Q: What does PET-OMat-S (machine-learned potential) give for ordered Hf0.5Zr0.5NbSn [I4mm]?
A: The elastic constant C44 is 32.83 GPa and the Poisson's ratio (Hill average) is 0.361.

Q: What does PET-OMAD-S (machine-learned potential) give for neutral B at an interstitial site in Cu2PdPt8 [P-1] (33-atom cell, from the pure elements)?
A: The formation energy is -0.1 eV.

Q: What does r2SCAN meta-GGA give for GeSi4 [I41/amd]?
A: The lattice constant a is 3.876 Å, the lattice constant c is 27.38 Å, the density is 2.986 g/cm³, the mean distance to the nearest neighbour is 2.366 Å and the shortest distance between two atoms other than H is 2.359 Å.

Task: estimate the HSE06 hybrid DFT result for a (010) slab of HgCu2GeSTe3 [Cm] (4.2 Å film) (remark: doubtful: it includes the strain energy of another functional's geometry).
Answer: surface energy 0.3 J/m²

Task: estimate the HSE06+BSE result for a 2D sheet of VSe2H [R3m] (1 layer).
Answer: binding energy of the lowest direct exciton 0.554 eV and energy of the lowest bright exciton 2.015 eV

Q: What does DFT (PBEsol) give for a neutral Y-on-Ta antisite in TaYO4 [Pmn21] (24-atom cell, from the pure elements)?
A: The formation energy is 1.9 eV.

Task: estimate the HSE12s result for a (001) slab of RhHfAs [Pnma] (11.3 Å film) (remark: doubtful: it includes the strain energy of another functional's geometry).
Answer: surface energy 2.3 J/m²

Task: estimate the mBEEF result for a neutral Ga-on-P antisite in Ga3AlPAs3 [Pmm2] (32-atom cell) (remark: doubtful).
Answer: net spin moment of the cell 0.295 μB and largest spin moment on one atom 0.050 μB

Task: estimate the SevenNet-l3i5 (machine-learned potential) result for AlCuNi [Cmcm] (remark: doubtful: it relaxed to a cell whose proportions differ from the given one's by over 8%).
Answer: volume 12 Å³ per atom

Q: What does DFT (PBEsol) give for a Ge substitutional on As (site 2 of 3) in ordered GaP0.125As0.625Sb0.25 [Pmm2] (1 in 10)?
A: The substitution energy is 0.9 eV.

Q: What does r2SCAN meta-GGA give for Al2Fe3Si [P63/mmc]?
A: The density of states within about 0.4 eV of the Fermi level is 0.435 states/eV per atom, the spin polarisation near the Fermi level is -16.38 % and the largest spin moment on one atom is 1.954 μB.

Task: estimate the GAM result for Hg substituting for Zn in Mg3Pt3Zn2 [P63/mcm] (1 in 8).
Answer: substitution energy 1.4 eV

Task: estimate the SOGGA result for the (11-20) surface of CsScS2 [P63/mmc] (5.7 Å film).
Answer: theoretical band gap 1.5 eV

Q: What does r2SCAN meta-GGA give for ordered KRhSe1.5S0.5 [Cm] (remark: doubtful)?
A: The hole mass (harmonic mean over directions) is 1.503 m_e.

Q: What does rev-vdW-DF2 give for a neutral O vacancy defect in scheelite-type CaSeO4 (24-atom cell)?
A: The theoretical widest gap near the Fermi level is 3.062 eV and the theoretical gap between filled and empty levels is 3.062 eV.

Q: What does PET-OMAD-S (machine-learned potential) give for BiZrHfSb [P-3m1]?
A: The volume is 25 Å³ per atom.